formula	space group	system	method	remark	result
Ni₂W	No. 71	neutral W vacancy, cell size N_atoms = 27	hybrid DFT (HSE06)	-	DOS near EF (about ±0.4 eV) 0.429 states/eV per atom
Ti₂NbSi₃C₆	No. 156	neutral Nb vacancy, cell size N_atoms = 48	hybrid DFT (HSE06)	-	DOS near EF (about ±0.4 eV) 0.102 states/eV per atom
Sc₂H₂ClBr₃	No. 156	neutral Sc vacancy (site 1 of 2), cell size N_atoms = 32	TM	-	calculated E_gap (HOMO-LUMO) 0.676 eV
CuY₃O (100)	No. 63	7.1 Å thick film	hybrid DFT (HSE06)	doubtful: it includes the strain energy of another functional's geometry	surface formation energy 1.10 J m⁻²
Pd₈Cr (100)	No. 139	8.2 Å thick film	HSE03	not the ground state	DOS near EF (about ±0.2 eV) 0.694 states/eV per atom; spin polarisation in the vicinity of the Fermi level 55.94 %; maximum local spin moment 3.611 Bohr magnetons
Ni₅ZrSc₄ (110)	No. 123	6.6 Å thick film	r²SCAN+rVV10	-	work function Φ 3.68 eV
CuNi₅	No. 123	-	r²SCAN+rVV10	-	DOS near EF (about ±0.2 eV) 1.135 states/eV per atom; spin polarisation in the vicinity of the Fermi level -72.42 %; maximum local spin moment 0.785 Bohr magnetons
B20 ruthenium monosilicide	-	Cr-on-Ru substitution, substituted fraction x = 1/16	DFT-LDA	-	net spin magnetic moment per cell 2 Bohr magnetons; maximum local spin moment 1.261 Bohr magnetons
ZrNiPt7	Fmm2	-	PBEsol+DMFT	-	maximum long-time d-shell magnetic moment in the paramagnetic phase 0.477 Bohr magnetons; maximum instantaneous local moment of a d shell 1.052 Bohr magnetons; m*/m_band 1.448
Ta₂CN	No. 187	Ti-on-Ta substitution (site 1 of 4), Ti doping level: 12.5%	OFR2	-	DOS near EF (about ±0.4 eV) 0.520 states/eV per atom; spin polarisation in the vicinity of the Fermi level 3.11 %; net spin magnetic moment per cell 1.151 Bohr magnetons; maximum local spin moment 0.622 Bohr magnetons
AuPt₃ (110)	No. 47	6.9 Å thick film	DFT (r2SCAN)	-	surface formation energy 1.47 J m⁻²
RbAgC2	P4/mmm	(110) surface, 9.5 Å film	r²SCAN+rVV10	-	EA 2.34 eV